Simulation summary

compound; space group; case; method; remark; result; measured
rhombohedral Ir₃Au; R3̄m; (0001)-plane biaxial strain: +2%, cell clamped out of plane; DFT-r2SCAN; -; lowest optical phonon at the zone centre (negative if imaginary) 55.79 cm⁻¹; -
rhombohedral Cs₄BeAs₂; R3̄m; -; r2SCAN+D3(BJ)-ATM; -; "lowest optical phonon at the zone centre (negative if imaginary) 32.01 cm⁻¹; mean electronic relative permittivity 4.602; long-wavelength refractive index (mean over directions) 2.145"; -
Ru2Rh4In5Ga; I4mm; +3% uniaxial strain along [110]; DFT-PBEsol; -; lowest optical phonon at the zone centre (negative if imaginary) 64.18 cm⁻¹; -
orthorhombic GeSi₂; Imma; uniaxial strain ε = +1% along [010]; DFT-r2SCAN; -; "lowest optical phonon at the zone centre (negative if imaginary) 110.6 cm⁻¹; mean lattice thermal conductivity at 300 K 57.92 W/(m K); mean lattice thermal conductivity at 300 K with a single isotope of each element 65.65 W/(m K)"; -
triclinic ZnCdSn₂P₃As; P1; +1% (001) biaxial strain; DFT-r2SCAN; -; lowest optical phonon at the zone centre (negative if imaginary) 66.35 cm⁻¹; -
CuAu-ordered CuAlSe₂; -; uniaxial strain ε = -1.6% along [110]; HSE06+D3; doubtful: the cell may not be fully relaxed; lowest optical phonon at the zone centre (negative if imaginary) 65.07 cm⁻¹; -
thortveitite (Sc2Si2O7); C2/m; +1% uniaxial strain along [001]; DFT-r2SCAN; -; "lowest optical phonon at the zone centre (negative if imaginary) 140.2 cm⁻¹; mean electronic relative permittivity 3.334; long-wavelength refractive index (mean over directions) 1.826"; unstrained Sc2Si2O7 (thortveitite, C2/m): refractive index = 1.756 (single crystal, at 589 nm, least principal value)
cubic BaCrO₃; Pm3̄m; at the lattice parameters of BaMoO₃; MACE-MPA-0 (machine-learned potential); -; lowest optical phonon at the zone centre (negative if imaginary) -114.3 cm⁻¹; -
tetragonal Ta₂NbRu; P4/mmm; -0.75% (100) biaxial strain; DFT-HSE06; -; lowest optical phonon at the zone centre (negative if imaginary) 126.2 cm⁻¹; -
YHf2N3; I4/mmm; -; DFT-HSE06; -; lowest optical phonon at the zone centre (negative if imaginary) 133.8 cm⁻¹; -
monoclinic GaAlB₂P₄; Pm; -1.6% (100) biaxial strain; DFT-r2SCAN; -; lowest optical phonon at the zone centre (negative if imaginary) 92.17 cm⁻¹; -
monoclinic ordered GaAs₀.₅Sb₀.₅; Cm; -; DFT-PBEsol; -; lowest optical phonon at the zone centre (negative if imaginary) 45.25 cm⁻¹; -